Computed values

formula, symmetry, system, theory, remark, result
monoclinic Mn2MoSeTe5, Cm, -, r²SCAN+rVV10, doubtful, calculated band gap 0.00 eV
orthorhombic Ag2GeO4Pb, I222, at 16 gigapascals, DFT-r2SCAN, -, mean electron mass 0.70 electron masses